cleavage of adsorbed cyclo[CH(SiI3)CHCHCHCH] into adsorbed cyclopentadienyl and adsorbed SiI3 on the mixed Co/Si-terminated CoSi2(110) surface was studied in optB88-vdW//rev-vdW-DF2 (remark: the same calculation in rev-vdW-DF2 missed its lab check), where its activation barrier from the adsorbed reactant equals 0.76 eV and its energy of the transition state relative to the gas-phase reactant equals -0.96 eV.

Within r²SCAN+rVV10//rev-vdW-DF2, the reaction Ni(CH2CHCH2)(Cp)* → Ni(CH2CHCH)(Cp)* + H* on Ni-terminated δ-Ni2Si(100) (axes b < a < c) precovered with 5.7 CH3 per nm² (lateral cell area: 1.05 nm²) (remark: the same calculation in rev-vdW-DF2 missed its lab check on clean surfaces' barriers; the layer rearranges into a higher form than its reference, and a lower one may exist) is found to have an activation barrier from the adsorbed reactant of 1.01 eV and an energy of the transition state relative to the gas-phase reactant of 0.22 eV.

the reaction MoO2I2* → MoOI2* + O* on Mo(321) precovered with 10.8 H per nm² (1.11 nm² cell) was studied in RPBE//rev-vdW-DF2 (remark: the layer rearranges into a higher form than its reference, and a lower one may exist; it may split as it lands), where its activation barrier from the adsorbed reactant equals 0.41 eV.

AlHF(ads) → AlH(ads) + F(ads) on the Pt(111) surface was studied in r²SCAN+rVV10//rev-vdW-DF2 (remark: the same calculation in rev-vdW-DF2 missed its lab check; the saddle has no imaginary mode on a rigid slab), where its activation barrier from the adsorbed reactant equals 1.48 eV.

Within rev-vdW-DF2, the elementary step CCCH(O)O* + * → HCOO* + C2* on Ir(100) (remark: this method missed its lab check) is found to have an activation barrier from the adsorbed reactant of 0.31 eV.

Within optB88-vdW//rev-vdW-DF2, the reaction cyclo[CH(Si)CHCHCHCH]* → (Cp)* + Si* on Mo/Si-terminated tetragonal MoSi2(110) (remark: the same calculation in rev-vdW-DF2 missed its lab check) is found to have an activation barrier from the adsorbed reactant of 0.32 eV.

Within RPBE//rev-vdW-DF2, the elementary step CH2CH* + * → CH2* + CH* on Rh(100) is found to have an activation barrier from the adsorbed reactant of 1.05 eV.

Within rev-vdW-DF2, AlI3* dissociation to AlI2* and I* on the Al/Co-terminated CoAl(110) surface at a preadsorbed PF3 coverage of 3.3 nm⁻² (lateral cell area: 0.91 nm²) (remark: this method missed its lab check on clean surfaces' barriers; an adsorbed state may be short-lived; the layer rearranges into a higher form than its reference, and a lower one may exist) is found to have an activation barrier from the adsorbed reactant of 0.29 eV.

the reaction AlH2(CH2CHCH2)* → AlH2* + CH2CHCH2* on Al-terminated NiAl(100) was studied in optB88-vdW//rev-vdW-DF2 (remark: the same calculation in rev-vdW-DF2 missed its lab check; the saddle has no imaginary mode on a rigid slab; the barrier may be too low, as DFT didn't follow the whole path), where its activation barrier from the adsorbed reactant equals 0.22 eV and its energy of the transition state relative to the gas-phase reactant equals -3.06 eV.

Within r²SCAN+rVV10//rev-vdW-DF2, the reaction Ti(CH2)(CH3)Cp2* → Ti(CH3)Cp2* + CH2* on Si/Ti-terminated Ti5Si3(0001) (remark: the same calculation in rev-vdW-DF2 missed its lab check; a bond is so stretched that an adsorbate may be little more than its pieces; run without spin, with rev-vdW-DF2's change with spin added; the program warned about an electronic state; an adsorbate's ring lies on the surface, and has nearly left its metal; the barrier may be far too high, as the path may not begin at the reactant's lowest pose) is found to have an activation barrier from the adsorbed reactant of 0.95 eV.

Within r²SCAN+rVV10//rev-vdW-DF2, the dissociation of adsorbed SiI2N(CH3)2 into adsorbed N(CH3)2 and SiI2 on Si-terminated ZrSi2(021) (lattice parameters c < a < b) (remark: the same calculation in rev-vdW-DF2 missed its lab check; the barrier may be too low, as DFT didn't follow the whole path) is found to have an activation barrier from the adsorbed reactant of 0.41 eV.

the reaction Al(C2H5)3* → Al(C2H5)2* + C2H5* on Al/Cu-terminated η2-CuAl(001) (axes b < c < a) was studied in rev-vdW-DF2 (remark: this method missed its lab check; the saddle has no imaginary mode on a rigid slab), where its activation barrier from the adsorbed reactant equals 0.02 eV and its energy of the transition state relative to the gas-phase reactant equals -1.48 eV.

the reaction C2H2* → CHC* + H* on Si/Ti-terminated C54-TiSi2(131) (axes a < b < c) was studied in RPBE//rev-vdW-DF2, where its activation barrier from the adsorbed reactant equals 1.52 eV and its energy of the transition state relative to the gas-phase reactant equals -0.73 eV.

Within r²SCAN+rVV10//rev-vdW-DF2, Ta(CH3)3Cl2(ads) → Ta(CH2)(CH3)2Cl2(ads) + H(ads) on TaSi2(10-12) (Si termination, Si precoverage 11.8 nm⁻²) (lateral cell area: 1.53 nm²) (remark: the same calculation in rev-vdW-DF2 missed its lab check on clean surfaces' barriers; the surface itself rearranges; only an estimate, as no saddle converged) is found to have an activation barrier from the adsorbed reactant of 1.28 eV, an energy of the transition state relative to the gas-phase reactant of 0.55 eV and an energy of the transition state less that on the clean surface, both relative to the gas of 1.24 eV.

SiH3Cl(a) → SiH3(a) + Cl(a) on Si-terminated t-WSi2(112) predosed to a coverage of 16.9 F atoms/nm² (lateral cell area: 1.24 nm²) was studied in RPBE//rev-vdW-DF2 (remark: the surface itself rearranges; the layer has a lower arrangement that the search missed; the layer rearranges into a higher form than its reference, and a lower one may exist; may include a further rebuilding of the surface; the reactant is unbound in this method, so this means little), where its activation barrier from the adsorbed reactant equals 5.21 eV.

Within rev-vdW-DF2, the reaction CH3OH* → CH3O* + H* on Ru(10-15) precovered with 8.9 CO per nm² (1.35 nm² cell) (remark: this method missed its lab check on clean surfaces' barriers; the layer rearranges into a higher form than its reference, and a lower one may exist; the search may have missed a lower arrangement of the layer) is found to have an activation barrier from the adsorbed reactant of 0.62 eV, a reverse activation barrier from the separately adsorbed products of 0.98 eV and an energy of the transition state less that on the clean surface, both relative to the gas of 0.28 eV.